Computed values

HSE06 ΔSCF on r²SCAN+rVV10 geometries run on amorphous Al2O3 with a surface OH density of 7.2 nm⁻², O atom (bonded to C) of intact adsorbed CoCp(CO)2, coverage 0.90 × 10¹⁴ cm⁻² (remark: not checked against measurements; one small patch, and a learned potential made the glass; the surface is metastable, as it has a lower form) finished: core-level O 1s binding-energy shift (relative to O bonded to C in gaseous CoCp(CO)2) = 0.11 eV
DFT-LDA run on 5-layer stack of WS2 in AbA CaC AbA BaB AcA stacking, stacking order: bottom → top, anions: uppercase (remark: not checked against measurements) finished: difference in mean electrostatic potential at the atomic sites (layer 2 minus layer 1, counted from the bottom) = 90.2 mV, difference in mean electrostatic potential at the atomic sites (layer 3 minus layer 2, counted from the bottom) = -78.0 mV, difference in mean electrostatic potential at the atomic sites (layer 4 minus layer 3, counted from the bottom) = -0.7 mV, difference in mean electrostatic potential at the atomic sites (layer 5 minus layer 4, counted from the bottom) = -90.0 mV